DFT results

interstitial H in amorphous In-Hf-Zn oxide (In:Hf:Zn = 3:1:2), mean over O sites bonded to 2 In + 2 Hf | DFT (r2SCAN) (remark: a learned potential made the glass; not checked against measurements) | ΔE vs the average O site for the +1 charge state: 0.34 eV